At the SCAN level, Na3LiNb4O12 in C2 (remark: doubtful: it includes the strain energy of another functional's geometry) shows an energy of formation of -2.64 eV per atom.
According to PBE+D3(BJ), a bromine-on-sulfur substitution (Br_S) (site 2 of 4) in Mo₃ReS₄Se₄ in Pm (25% Br) has a lattice constant a of 5.536 Å, a lattice constant b of 3.188 Å, a lattice constant c of 13.10 Å, a mean distance from the doped site to its 3 nearest neighbours of 2.855 Å and a change in volume per atom of 4.687 %.
According to r²SCAN, the ZrSi₂(110) surface in Fddd (8.8 Å film) has a work function of 3.84 eV. In experiments on ZrSi2 (Cmcm), the work function is 3.95 eV.
According to GGA-PBEsol, the HfZrN₂(110) surface in P4/mmm (4.6 Å film) has a work function of 2.93 eV.
At the GGA-PBEsol level, a cobalt-on-vanadium substitution (Co_V) in Ti₂VN₃ in I4/mmm (1 in 5) shows a substitution energy of 3.05 eV.
At the GGA-PBEsol level, the PtNiGeSi(010) surface in P2₁/m (3.5 Å film) shows a density of states within about 0.2 eV of the Fermi level of 0.497 states/eV per atom.
According to GGA-PBE, the (110) surface of TiRu2Al in P4/mmm (8.5 Å film) has a work function of 4.66 eV.
According to r²SCAN, CrGe₂S₃ in Immm has a density of states within about 0.4 eV of the Fermi level of 0.252 states/eV per atom, a spin polarisation near the Fermi level of 98.53 % and a largest spin moment on one atom of 3.777 μB.
According to GGA-PBEsol, the WRuO₄(001) surface in P4̄2₁m (5.7 Å film) has an ionization potential of 5.29 eV.
According to GGA-PBE, the VTaC₂(101̄0) surface in R3̄m (3.6 Å film) has a mean distance to the nearest neighbour of 2.044 Å, a distance between the film's outermost nuclei of 2.227 Å and a shortest distance between two atoms of 1.996 Å.
According to GGA-PBE, the MoRu(110) surface in Pm3̄m (11.0 Å film) (remark: doubtful: the cells may differ in a second way, such as a distortion that only some of them made, so their differences needn't come from the stated change) has a density of states within about 0.2 eV of the Fermi level of 1.029 states/eV per atom.
At the MACE-MPA-0+D3(BJ) (machine-learned potential) level, I substituting for Te in W3MoSe6Te2 in Pmm2 (1 in 4) shows a substitution energy of 0.14 eV.
According to r²SCAN, a neutral V vacancy in ZrVP in Pnma (24-atom cell) has a density of states within about 0.4 eV of the Fermi level of 0.483 states/eV per atom.
According to PBE+D3, the LiNbO3-type ZnGeO₃(112̄0) surface in R3c (7.6 Å film) has an ionization potential of 7.18 eV.
According to PET-OMat-S (machine-learned potential), a neutral indium antisite on the phosphorus site (In_P) (site 5 of 6) in In₂Ga₃AlP₆ in P3m1 (36-atom cell, from the pure elements) has a defect formation energy of 3.39 eV.
At the GGA-PBEsol level, a neutral Ni-on-In antisite (6-fold site) in Ni3In2S2 in R-3m (28-atom cell) shows a density of states within about 0.4 eV of the Fermi level of 0.600 states/eV per atom, a spin polarisation near the Fermi level of -18.25 %, a net spin moment of the cell of 0.724 μB and a largest spin moment on one atom of 0.806 μB.